Calculated properties

PBEsol on HSE06 geometries gives Sb on N's site in β-Si3N4 in P63/m (charge -1, spin 1/2, on the N site with 3 Si at a mean 1.74 Å, about Cs symmetry) (remark: this charge is never the stable one) a net spin on all the N atoms of 0.38 electrons, a net spin on all the Sb atoms of 0.01 electrons and a net spin on all the Si atoms of 0.61 electrons.